Calculated properties

formula & symmetry & system & method & result \\
\hline
BHS & R3m & - & the RPA on two polymorphs (on r2SCAN's orbitals) & RPA energy relative to the other polymorph 29 meV/atom \\
Mn$_2$Fe$_5$O$_2$N$_6$ & R3m, No. 160 & - & DFT (r2SCAN) & atomic volume 10.6 Å³/atom \\
Li2CoSiO4 & Pmn21 & start: r²SCAN & spin-polarised G₀W₀@r2SCAN & G0W0 quasiparticle energy of the lowest unoccupied d level measured from E$_C$ (r2SCAN start) 0.03 eV \\
Ag$_6$(TeO$_6$)(O$_2$) & R-3, No. 148 & point defect V$_\text{O}^{0}$, O-rich conditions & DFT (r2SCAN) & formation energy E$_f$ 0.08 eV \\
Pb2Y15In15O48 & P1 & - & r2SCANh & magnetic moment 0.00 μ_B/atom \\
BaMn$_2$Bi$_2$(01-11) slab & P-3m1, No. 164 & - & r2SCAN+rVV10 & specific surface energy 0.46 J m⁻² \\
Ba16Al8SnSb7S39Cl & Cm & - & HSEsol & calculated bandgap energy 2.02 eV \\
Ni$_2$SnSb & Pmma, No. 51 & - & r2SCAN+rVV10 & magnetic moment 0.00 μ_B/atom \\